Computed values

Crystal; Symmetry; Case; Theory; Remark; Result; experiment
CaAg2SiS4; I222; -; HSE06; -; calculated lowest direct bandgap 2.043 eV; -
HfZr₂In₉; Fmmm; -; SG4; -; calculated bandgap energy 0.00 eV; -
InGeTe₂; R-3m; biaxial ε∥ = +3%, (0001) plane; rev-vdW-DF2; without LO-TO splitting; highest Γ-point phonon frequency 135 cm^-1; -
chalcopyrite copper gallium telluride; -; uniaxial strain ε = +0.75% along [001]; PBEsol; -; wavenumber of the lowest-lying optical phonon at the Brillouin zone centre (negative if imaginary) 56.09 cm^-1; -
Rb₃MoO₃F₃; R3; -; HSE06+BSE; -; "binding energy of the lowest Q = 0 exciton 3.360 eV; E_opt (first bright exciton) 3.652 eV"; -
Al₂NP; R3m; biaxial ε∥ = -3%, (0001) plane; PBEsol; -; cell volume per atom 14.3 Å^3/atom; -
Ga2Sb; P63/mmc; -; r2SCAN; without LO-TO splitting; highest Γ-point phonon frequency 129 cm^-1; -
Cs₂Na₃LiBiAs; Pm; -; r²SCAN+D3(BJ); doubtful; "average ε∞ 6.698; polarization-averaged long-wavelength refractive index 2.588"; -
CaZnO₂; Cmcm; -; rigid-ion Morse (force field); -; wavenumber of the lowest-lying optical phonon at the Brillouin zone centre (negative if imaginary) -73.04 cm^-1; -
Ti₃Ta₂NbMo₃Al₃; Cmm2; -; PBEsol; -; calculated bandgap energy 0.00 eV; -
Heusler ZrPd₂Al; -; biaxial ε∥ = +1%, (001) plane; v2-sregTM; -; calculated bandgap energy 0.00 eV; unstrained ZrPd2Al (Heusler, Fm-3m): band gap = 0 eV (a metal, no gap)
Ir₂In₃; P-3m1; -; LDA; without LO-TO splitting; highest Γ-point phonon frequency 214 cm^-1; -
CaMn₂As₂; P-3m1; +3% (0001) biaxial strain, out-of-plane dimension fixed; LDA; not the ground state; net magnetization 1.78 μ_B/atom; -
Ga2Al2PSb3; R3m; -; PBEsol; -; wavenumber of the lowest-lying optical phonon at the Brillouin zone centre (negative if imaginary) 38.57 cm^-1; -
MgRuAl; Pmmm; -; PET-OMat-S (machine-learned potential); without LO-TO splitting; highest Γ-point phonon frequency 386 cm^-1; -
ordered Sc₀.₆₂₅Al₀.₃₇₅N; Immm; -; PBEsol; -; ΔHf -1.67 eV per atom; -
Ta₅MoN₆; P-6; -; r²SCAN+SOC; doubtful; DOS within ~0.4 eV of EF 0.276 states/eV per atom; -
GeZr₃C₃Sn; Amm2; -; PBEsol; -; wavenumber of the lowest-lying optical phonon at the Brillouin zone centre (negative if imaginary) 35.43 cm^-1; -
Hf₃C₂O; P-3m1; -; HSE12s+SOC; -; DOS within ~0.2 eV of EF 0.248 states/eV per atom; -
IrTeI; P3m1; -; LDA; without LO-TO splitting; highest Γ-point phonon frequency 198 cm^-1; -
Bi₂OSe₂; C2/m; -; HSE06+D3(BJ); without LO-TO splitting; highest Γ-point phonon frequency 557 cm^-1; -
RbYIn₂Br₆; R3; -; PBEsol; -; θD from the mean sound velocity 81.36 K; -
Cu₂AuSn₂; P3m1; under an applied pressure of 3 GPa; revTPSS; -; DOS within ~0.2 eV of EF 0.378 states/eV per atom; -
Ta₂Mo₄C₃N₃; P3m1; -; r²SCAN+SOC; -; ΔHf -0.44 eV per atom; -
Cu₂SiO₄; I-42d; biaxial ε∥ = +0.8%, (001) plane; HSE06; doubtful; calculated bandgap energy 2.55 eV; -
CuRhPt2Al4; P4mm; -; r2SCAN; -; DOS within ~0.2 eV of EF 0.334 states/eV per atom; -
Mo₄SnPb₃O₁₆; R3; -; PET-OMAD-S (machine-learned potential); -; B0 24 GPa; -
K3Sc3Te5Se; Cm; -; r²SCAN+D3(BJ)-ATM; doubtful: it includes the strain energy of another functional's geometry; ΔHf -1.56 eV per atom; -
Hg₂Tl₄ClF₃; C222; -; PBEsol; doubtful; "average ε∞ 5.659; polarization-averaged long-wavelength refractive index 2.379"; -
Li₂InGaTe₄; I-4; under an applied pressure of 8 GPa; LDA; -; calculated bandgap energy 1.49 eV; -
Na₄ZnAs₂; R-3m; biaxial ε∥ = -0.8%, (0001) plane; HSE06; -; wavenumber of the lowest-lying optical phonon at the Brillouin zone centre (negative if imaginary) 39.04 cm^-1; -
Ag₄InSn₃Sb₄; Pm; -; PBEsol; -; mixing energy relative to AgInSb and AgSnSb in the Ima2 structure -1.005 meV atom⁻¹; -